Simulation summary

formula & space group & system & functional & remark & result \\
\hline
BaAgAuGeSe4 & C2 & p-type conduction & r2SCAN+SOC & The undoped crystal's own electrons and holes change the coefficient by 10 μV/K or more up to 10¹⁸ per cm³ at 600 K and up to 10¹⁹ at 900 K, and the second set's often at heavier doping and lower temperature too. Those values hang on the gap, and on giving electrons and holes the same relaxation time. r2SCAN usually makes a gap too narrow. HSE06 gives these bands a gap of 0.81 eV & highest power factor over relaxation time (300 K) 3.0 ×10¹⁰ W/(m K² s); highest power factor over relaxation time (600 K) 8.0 ×10¹⁰ W/(m K² s); highest power factor over relaxation time (900 K) 14 ×10¹⁰ W/(m K² s) \\
ZnIn2Te2S2 & P1 & electrons as charge carriers & r2SCAN+SOC & - & highest power factor over relaxation time (300 K) 4.0 ×10¹⁰ W/(m K² s); highest power factor over relaxation time (600 K) 15 ×10¹⁰ W/(m K² s); highest power factor over relaxation time (900 K) 30 ×10¹⁰ W/(m K² s) \\
germanium(II) oxide & Pmn2_1 & electrons as charge carriers & HSE06+SOC & - & highest power factor over relaxation time (300 K) 13 ×10¹⁰ W/(m K² s); highest power factor over relaxation time (600 K) 33 ×10¹⁰ W/(m K² s); highest power factor over relaxation time (900 K) 58 ×10¹⁰ W/(m K² s) \\
Ga2TeSe2 & Cc & p-type conduction & r2SCAN+SOC & - & highest power factor over relaxation time (300 K) 4.6 ×10¹⁰ W/(m K² s); highest power factor over relaxation time (600 K) 13 ×10¹⁰ W/(m K² s); highest power factor over relaxation time (900 K) 22 ×10¹⁰ W/(m K² s) \\
Sr4Bi2S & Cmce & p-type conduction & r2SCAN+SOC & The undoped crystal's own electrons and holes change the coefficient by 10 μV/K or more up to 10¹⁸ per cm³ at 900 K, and the second set's often at heavier doping and lower temperature too. Those values hang on the gap, and on giving electrons and holes the same relaxation time. r2SCAN usually makes a gap too narrow. HSE06 gives these bands a gap of 0.62 eV & highest power factor over relaxation time (300 K) 3.3 ×10¹⁰ W/(m K² s); highest power factor over relaxation time (600 K) 9.3 ×10¹⁰ W/(m K² s); highest power factor over relaxation time (900 K) 14 ×10¹⁰ W/(m K² s) \\
Na2LiAlP2 & Cmce & electrons as charge carriers & r2SCAN+SOC & - & highest power factor over relaxation time (300 K) 12 ×10¹⁰ W/(m K² s); highest power factor over relaxation time (600 K) 25 ×10¹⁰ W/(m K² s); highest power factor over relaxation time (900 K) 40 ×10¹⁰ W/(m K² s) \\
elpasolite Cs2NaSmCl6 & - & electrons as charge carriers & r2SCAN+SOC & - & highest power factor over relaxation time (300 K) 12 ×10¹⁰ W/(m K² s); highest power factor over relaxation time (600 K) 24 ×10¹⁰ W/(m K² s); highest power factor over relaxation time (900 K) 28 ×10¹⁰ W/(m K² s) \\
barium selenite & P2_1/m & electrons as charge carriers & r2SCAN+SOC & - & highest power factor over relaxation time (300 K) 10 ×10¹⁰ W/(m K² s); highest power factor over relaxation time (600 K) 23 ×10¹⁰ W/(m K² s); highest power factor over relaxation time (900 K) 34 ×10¹⁰ W/(m K² s) \\
Sc2TiO5 & Cmc2_1 & p-type conduction & HSE06+SOC & - & highest power factor over relaxation time (300 K) 11 ×10¹⁰ W/(m K² s); highest power factor over relaxation time (600 K) 26 ×10¹⁰ W/(m K² s); highest power factor over relaxation time (900 K) 35 ×10¹⁰ W/(m K² s) \\
arsenopyrite-type RuSbTe & - & p-type conduction & HSE06+SOC & - & highest power factor over relaxation time (300 K) 11 ×10¹⁰ W/(m K² s); highest power factor over relaxation time (600 K) 32 ×10¹⁰ W/(m K² s); highest power factor over relaxation time (900 K) 49 ×10¹⁰ W/(m K² s) \\
K3Na2LiTeO6 & Cc & p-type conduction & r2SCAN+SOC & The holes are so heavy that they may hop rather than move in bands, which the calculation assumes & highest power factor over relaxation time (300 K) 6.4 ×10¹⁰ W/(m K² s); highest power factor over relaxation time (600 K) 6.8 ×10¹⁰ W/(m K² s); highest power factor over relaxation time (900 K) 6.2 ×10¹⁰ W/(m K² s) \\
Hg2SnSe4 & I-4 & holes & r2SCAN+SOC & The undoped crystal's own electrons and holes change the coefficient by 10 μV/K or more up to 10¹⁸ per cm³ at 600 K and up to 10¹⁹ at 900 K, and the second set's often at heavier doping and lower temperature too. Those values, of which some even have their sign reversed, hang on the gap, and on giving electrons and holes the same relaxation time. r2SCAN usually makes a gap too narrow. HSE06 gives these bands a gap of 0.91 eV & highest power factor over relaxation time (with a coefficient of at least 100 microvolt per K, 300 K) 7.1 ×10¹⁰ W/(m K² s) \\